{"compound": "Fr5RbH2Cl4", "space_group": "Cm", "system": "intermediate pair", "method": "hybrid DFT (HSE06)", "minimum Rb–Rb separation [angstrom]": 4.978}